formula	symmetry	system	theory	remark	mean B–N bond distance in the given structure [angstrom]	mean Mn–N bond distance in the given structure [angstrom]
B0.933Mn0.067N	P63/mmc	random alloy	r2SCAN+rVV10	The cell didn't keep the structure that is given, since its atoms moved up to 1.2 Å from their sites and it was strained by 9%, so its values are those of a distorted form	1.45	1.88